Compound	Symmetry	System	Functional	Remark	Dislocation binding energy for a Fermi level 0.09 eV above the valence band maximum, positive if attractive [eV]	Dislocation binding energy for a Fermi level 0.97 eV above the valence band maximum, positive if attractive [eV]
Si	Fd-3m, No. 227	Fe on Si's site at the 90° Shockley partial, Burgers vector 1/6⟨112⟩, line along ⟨110⟩, glide plane (111), core structure: glide set, with the double-period reconstruction, one defect per 15.4 Å of line	HSE06 on r²SCAN geometries	the same calculation in r2SCAN missed its lab check	1.08	1.00